DD-PBE0 on HSE06 geometries run on monoclinic HfO₂ [P2₁/c], F_O-Nb_Hf pair, charge -1, spin 1/2, on the O site with 3 Hf at a mean 2.08 Å, about C1 symmetry, nucleus: Hf with 7 O at 2.08 to 2.25 Å, 3.21 Å from the atom with the most spin (remark: hardly checked against measurements for such a metal; this charge is never the stable one; the isotropic part lacks core polarization) finished: isotropic hyperfine coupling constant of ¹⁷⁷Hf = 5.89 MHz, axial part (A∥ − A_iso)/2 of the ¹⁷⁷Hf hyperfine tensor = -2.27 MHz